- NbTeCl3 in C2: r2SCAN+rVV10 computed band gap 1.3 eV
- CsCuIn2S4 in P-4m2: r2SCAN+rVV10 net moment 0.0 μB per atom
- BaAgSeF in P4/nmm: r2SCAN+rVV10 density 6.47 g/cm³, energy above competing phases -64 meV/atom, cohesive energy 4.53 eV/atom
- Na2Li3Hg2Bi5 in I4mm: r2SCAN net moment 0.0 μB per atom